{"formula": "strontium scandium oxide (Sr2Sc2O5)", "sg": "P4/mmm", "case": "n-type carriers", "xc": "r2SCAN with spin–orbit coupling", "Seebeck coefficient at 600 K (doping 1e+18 per cm³) [μV/K]": -551, "Seebeck coefficient at 600 K (doping 1e+19 per cm³) [μV/K]": -354, "Seebeck coefficient at 600 K (doping 1e+20 per cm³) [μV/K]": -169, "Seebeck coefficient at 600 K (doping 1e+21 per cm³) [μV/K]": -47}